Computed values

With DFT-PBEsol, we obtain for ordered BaSe<sub>0.5</sub>Te<sub>0.5</sub> in R-3m a V/N of 38.3 A^3/atom.
Calculations on NbTi2 in Fd-3m with SevenNet-l3i5 (machine-learned potential) yield a V/N of 17.6 A^3/atom.
Calculations on Al<sub>3</sub>PAs<sub>2</sub> in I-4m2 (under 3 GPa pressure) with PBEsol+D3(BJ) yield a V/N of 20.8 A^3/atom.
With DFT-PBEsol, we obtain for AlGa<sub>2</sub>NAs<sub>2</sub> in I-4m2 a V/N of 18.4 A^3/atom.